DFT results

Compound  Symmetry  Theory  Result
BeSiN<sub>2</sub>  P-4m2, #115  r²SCAN, from the elastic constants  longitudinal elastic wave velocity of the polycrystalline aggregate 12.44 km/s; S-wave velocity V<sub>S</sub> of the polycrystalline aggregate 7.71 km/s; Debye characteristic temperature from elastic data 1236 K
Rb<sub>3</sub>Po<sub>4</sub>O<sub>12</sub>  Im-3m, #229  r2SCAN  heat of formation -1.0 eV per atom